First-principles data

the aqueous cleavage of the In-O bond of In(OH)2(H2O)-OZn(OH)(H2O)2 (a cluster model of an oxide of In, Ga, Zn or Sn, such as IGZO or ITO) by oxalic acid (3 further explicit waters, etchant at 1 mol/L, a path on which the metal first binds the new group) was studied in PBE0-D3(BJ)/SMD//B3LYP-D4 (remark: this method missed its lab check; the change with temperature is unreliable; the metal has fewer neighbors than in many solids, so may react far more easily than its film; the metal may hold too few waters; ωB97M-V's barriers on metals are below measured ones; forms with a further bridge, which can be much lower, were left out), where its log10 k (Eyring, per bond, k in s⁻¹, 80 °C, 1 M etchant) equals 6.4.

Within ωB97M-V/C-PCM//B3LYP-D4, peroxyacetic acid oxidation of the Si-Si bond in SiF<sub>3</sub>-Si(GeH<sub>3</sub>)<sub>3</sub>, a cluster model of SiGe, in water (3 extra explicit H2O, [etchant] = 1 M, multistep oxidation pathway) (remark: this method missed its lab check; the change with temperature is unreliable) is found to have a log10 k (Eyring, per bond, k in s⁻¹, 80 °C, 1 M etchant) of 3.3.

the attack of acetic acid on the Si-N bond of the silicon nitride model cluster Si(NHSiH<sub>3</sub>)<sub>2</sub>(OH)-NHSiH<sub>3</sub> in aqueous solution, cleaving that bond (plus 3 explicit H2O, etchant conc. 1 M, proceeding associatively) was studied in PBE0-D3(BJ)/SMD//B3LYP-D4 (remark: this method missed its lab check; the change with temperature is unreliable; ωB97M-V's Si-N barriers are far below those from measured etch rates), where its log10 k (Eyring, per bond, k in s⁻¹, 80 °C, 1 M etchant) equals 2.9.

Within ωB97M-V/C-PCM//B3LYP-D4, the Y–O scission reaction between H<sub>3</sub>PO<sub>4</sub> and a water-solvated yttrium silicate cluster (Y(OH)<sub>2</sub>(H<sub>2</sub>O)-OSi(OH)<sub>3</sub>) (3 additional explicit H₂O, etchant at 1 mol L⁻¹, path starting with binding of the new group at the metal center) (remark: this method missed its lab check; the change with temperature is unreliable; the metal has fewer neighbors than in many solids, so may react far more easily than its film; the metal may hold too few waters; ωB97M-V's barriers on metals are below measured ones; forms with a further bridge, which can be much lower, were left out) is found to have a log10 k (Eyring, per bond, k in s⁻¹, 80 °C, 1 M etchant) of 6.8 and a log10 k (Eyring, per bond, k in s⁻¹, 160 °C, 1 M etchant) of 8.0.

the reaction of H<sub>3</sub>O⁺(aq) with the MoO<sub>3</sub> model cluster MoO<sub>2</sub>(OH)-OMoO<sub>2</sub>OH that hydrolyzes the Mo–O bond (2 additional explicit water molecules, 1 M etchant, hydrolysis) was studied in LC-ωPBE-D3(BJ)/SMD//B3LYP-D4 (remark: this method missed its lab check; the change with temperature is unreliable; the metal has fewer neighbors than in many solids, so may react far more easily than its film; the metal may hold too few waters; ωB97M-V's barriers on metals are below measured ones; forms with a further bridge, which can be much lower, were left out), where its log10 k (Eyring, per bond, k in s⁻¹, 80 °C, 1 M etchant) equals 3.9 and its log10 k (Eyring, per bond, k in s⁻¹, 160 °C, 1 M etchant) equals 3.8.

Within PBE0-D3(BJ)/SMD//B3LYP-D4, hydrolysis of Si-O in SiH<sub>3</sub>-OH by water with H<sub>3</sub>PO<sub>4</sub> assisting, in aqueous solution (plus 3 explicit H2O, etchant conc. 1 M, proceeding associatively) (remark: this method missed its lab check; the change with temperature is unreliable) is found to have a log10 k (Eyring, per bond, k in s⁻¹, 80 °C, 1 M etchant) of 3.7 and a log10 k (Eyring, per bond, k in s⁻¹, 160 °C, 1 M etchant) of 3.9.

the GeH<sub>2</sub>(GeH<sub>3</sub>)-GeH<sub>3</sub> + H<sub>2</sub>O<sub>2</sub> reaction in water (Ge–Ge bond oxidation, Ge cluster model) (oxidation in a single elementary step, 1 molar etchant, 6 more waters included explicitly) was studied in ωB97M-V/C-PCM//B3LYP-D4 (remark: this method missed its lab check; the change with temperature is unreliable; ωB97M-V's barriers for Ge and SiGe are far above those from measured etch rates), where its log10 k (Eyring, per bond, k in s⁻¹, 80 °C, 1 M etchant) equals -15.9.

Within LC-ωPBE-D3(BJ)/SMD//B3LYP-D4, the aqueous cleavage of the Si-O bond of Si(OH)F2-OSiH3 (a cluster model of SiO2) by H3PO4 (2 further explicit waters, etchant at 1 mol/L, associative path) (remark: this method missed its lab check; the change with temperature is unreliable) is found to have a log10 k (Eyring, per bond, k in s⁻¹, 80 °C, 1 M etchant) of 4.8 and a log10 k (Eyring, per bond, k in s⁻¹, 160 °C, 1 M etchant) of 4.7.

NH<sub>3</sub>-assisted hydrolysis of the Zr–O bond in the ZrO<sub>2</sub> cluster model Zr(OH)<sub>3</sub>-OZr(OH)<sub>3</sub> in aqueous solution (3 additional explicit water molecules, 1 M etchant, hydrolysis) was studied in ωB97M-V/C-PCM//B3LYP-D4 (remark: this method missed its lab check; the change with temperature is unreliable; rough, as its top isn't a saddle; the metal has fewer neighbors than in many solids, so may react far more easily than its film; the metal may hold too few waters; ωB97M-V's barriers on metals are below measured ones; forms with a further bridge, which can be much lower, were left out), where its log10 k (Eyring, per bond, k in s⁻¹, 80 °C, 1 M etchant) equals 4.6.

Si–N bond cleavage by aqueous HF<sub>2</sub>⁻ in the silicon nitride cluster model Si(OH)<sub>3</sub>-NHSiH<sub>3</sub> (no further explicit solvent waters, etchant at 1 M, associative pathway) was studied in LC-ωPBE-D3(BJ)/SMD//B3LYP-D4 (remark: this method missed its lab check; the change with temperature is unreliable; with so few waters the barrier may be far off; ωB97M-V's Si-N barriers are far below those from measured etch rates), where its log10 k (Eyring, per bond, k in s⁻¹, 80 °C, 1 M etchant) equals 5.4.

the SiH(SiH<sub>3</sub>)(OH)-SiH<sub>3</sub> silicon model cluster with its Si-Si bond oxidized by CH3C(O)OOH + HF in aqueous solution (3 additional explicit water molecules, 1 M preassociated etchant, stepwise oxidation) was studied in LC-ωPBE-D3(BJ)/SMD//B3LYP-D4 (remark: this method missed its lab check; the change with temperature is unreliable), where its log10(k<sub>Eyring</sub>/s⁻¹) per bond at 80 °C with 1 mol/L pre-associated etchant equals -2.6.

Within r2SCAN-D4/SMD//B3LYP-D4, the aqueous reaction Si(CH<sub>3</sub>)<sub>3</sub>-OH + H2O (Si–O cleavage, low-k organosilicate cluster model) (microsolvated by 3 additional waters, in pure water, direct adduct-free channel) (remark: this method missed its lab check; the change with temperature is unreliable) is found to have a log₁₀(k<sub>TST</sub>/s⁻¹) per bond (pure H₂O, 80 °C) of -9.9 and a log₁₀(k<sub>TST</sub>/s⁻¹) per bond (pure H₂O, 160 °C) of -7.3.

hydrolysis of the Si–Ge bond in the SiGe cluster model Si(OH)<sub>2</sub>F-GeH<sub>3</sub> by H2O in aqueous solution (associative reaction in pure water with 3 more waters included explicitly) was studied in ωB97M-V/C-PCM//B3LYP-D4 (remark: this method missed its lab check; the change with temperature is unreliable; ωB97M-V's barriers for Ge and SiGe are far above those from measured etch rates), where its log₁₀(k<sub>TST</sub>/s⁻¹) per bond (pure H₂O, 80 °C) equals -0.2 and its log₁₀(k<sub>TST</sub>/s⁻¹) per bond (pure H₂O, 160 °C) equals 0.6.

the aqueous cleavage of the Si-O bond of Si(OSiH3)3-OH (a cluster model of SiO2) by F⁻ (3 further explicit waters, etchant at 1 mol/L, associative path) was studied in LC-ωPBE-D3(BJ)/SMD//B3LYP-D4 (remark: this method missed its lab check; the change with temperature is unreliable), where its log10 k (Eyring, per bond, k in s⁻¹, 80 °C, 1 M etchant) equals -4.0.

Within LC-ωPBE-D3(BJ)/SMD//B3LYP-D4, the attack of two HF molecules in water that cleaves the Si–O bond of Si(OSiH<sub>3</sub>)<sub>3</sub>-OSiH<sub>3</sub> (a molecular model of SiO<sub>2</sub>) (extra explicit H2O: 3, etchant: 1 mol/L, preassociated, mechanism: associative) (remark: this method missed its lab check; the change with temperature is unreliable) is found to have a log10(k<sub>Eyring</sub>/s⁻¹) per bond at 80 °C with 1 mol/L pre-associated etchant of 0.4.

aqueous-phase scission of the molybdenum–oxygen bond in MoO<sub>2</sub>(OH)-OMoO<sub>2</sub>OH (a molecular model for MoO<sub>3</sub>) by HF (6 additional explicit H₂O, etchant at 1 mol L⁻¹, path starting with binding of the new group at the metal center) was studied in LC-ωPBE-D3(BJ)/SMD//B3LYP-D4 (remark: this method missed its lab check; the change with temperature is unreliable; the metal has fewer neighbors than in many solids, so may react far more easily than its film; the metal may hold too few waters; ωB97M-V's barriers on metals are below measured ones; forms with a further bridge, which can be much lower, were left out), where its log10 k (Eyring, per bond, k in s⁻¹, 80 °C, 1 M etchant) equals 5.5.

Within ωB97M-V/C-PCM//B3LYP-D4, the aqueous reaction between the HF<sub>2</sub>⁻ anion and SiH(OH)<sub>2</sub>-H that breaks the Si–H bond (plus 3 explicit H2O, etchant conc. 1 M, proceeding associatively) (remark: this method missed its lab check; the change with temperature is unreliable) is found to have a log10 k (Eyring, per bond, k in s⁻¹, 80 °C, 1 M etchant) of 3.7.

Within DLPNO-CCSD(T)/CBS//B3LYP-D4 plus ωB97M-V/SMD solvation, the aqueous-phase H<sub>2</sub>O<sub>2</sub> oxidation of the SiF<sub>3</sub>-SiH<sub>2</sub>F cluster model of Si at its Si-Si bond (3 extra explicit H2O, [etchant] = 1 M, multistep oxidation pathway) (remark: this method missed its lab check; the change with temperature is unreliable) is found to have a log10 k (Eyring, per bond, k in s⁻¹, 80 °C, 1 M etchant) of 4.7.

Within ωB97M-V/C-PCM//B3LYP-D4, the aqueous cleavage of the Ge-F bond of Ge(OH)3-F by F⁻ (plus 3 explicit H2O, etchant conc. 1 M, proceeding associatively) (remark: this method missed its lab check; the change with temperature is unreliable) is found to have a log10 k (Eyring, per bond, k in s⁻¹, 80 °C, 1 M etchant) of 7.8.

aqueous Si–N bond cleavage in Si(OH)<sub>3</sub>-NHSi(NH<sub>2</sub>)<sub>3</sub> (Si3N4 cluster model) by H2O with the assistance of H<sub>3</sub>PO<sub>4</sub> (plus 3 explicit H2O, etchant conc. 1 M, proceeding associatively) was studied in r2SCAN-D4/SMD//B3LYP-D4 (remark: this method missed its lab check; the change with temperature is unreliable; ωB97M-V's Si-N barriers are far below those from measured etch rates), where its log10 k (Eyring, per bond, k in s⁻¹, 80 °C, 1 M etchant) equals 3.9 and its log10 k (Eyring, per bond, k in s⁻¹, 160 °C, 1 M etchant) equals 5.5.

Within ωB97M-V/C-PCM//B3LYP-D4, the aqueous cleavage of the Zr-O bond of ZrF3-OSi(OH)3 (a cluster model of a silicate of Zr) by water (3 further explicit waters, in pure water, hydrolysis) (remark: this method missed its lab check; the change with temperature is unreliable; the metal has fewer neighbors than in many solids, so may react far more easily than its film; the metal may hold too few waters; ωB97M-V's barriers on metals are below measured ones; forms with a further bridge, which can be much lower, were left out) is found to have a log₁₀(k<sub>TST</sub>/s⁻¹) per bond (pure H₂O, 80 °C) of 3.2 and a log₁₀(k<sub>TST</sub>/s⁻¹) per bond (pure H₂O, 160 °C) of 4.9.

Within LC-ωPBE-D3(BJ)/SMD//B3LYP-D4, the aqueous cleavage of the Si-H bond of SiH(NH2)2-H (a cluster model of hydrogen-rich nitride or polysilazane) by HF2⁻ (3 further explicit waters, etchant at 1 mol/L, associative path) (remark: this method missed its lab check; the change with temperature is unreliable; probably overstates the barrier, as another protonated group would leave first) is found to have a log10 k (Eyring, per bond, k in s⁻¹, 80 °C, 1 M etchant) of -0.7.

the aqueous cleavage of the Si-O bond of SiF3-OAl(OH)3⁻ (a cluster model of a silicate of Al) by water (helped by H3PO4) (3 further explicit waters, etchant at 1 mol/L, associative path) was studied in LC-ωPBE-D3(BJ)/SMD//B3LYP-D4 (remark: this method missed its lab check; the change with temperature is unreliable; the vibrations don't confirm a saddle; the metal has fewer neighbors than in many solids, so may react far more easily than its film; the metal may hold too few waters; forms with a further bridge, which can be much lower, were left out), where its log10 k (Eyring, per bond, k in s⁻¹, 80 °C, 1 M etchant) equals 5.9 and its log10 k (Eyring, per bond, k in s⁻¹, 160 °C, 1 M etchant) equals 4.6.

Within r2SCAN-D4/SMD//B3LYP-D4, the aqueous cleavage of the W-O bond of WO2(OH)-OWO2OH (a cluster model of WO3) by F⁻ (1 further explicit water, etchant at 1 mol/L, a path on which the metal first binds the new group) (remark: this method missed its lab check; the change with temperature is unreliable; rough, as its top isn't a saddle; the metal has fewer neighbors than in many solids, so may react far more easily than its film; the metal may hold too few waters; with so few waters the barrier may be far off; ωB97M-V's barriers on metals are below measured ones; forms with a further bridge, which can be much lower, were left out) is found to have a log10 k (Eyring, per bond, k in s⁻¹, 80 °C, 1 M etchant) of 7.7.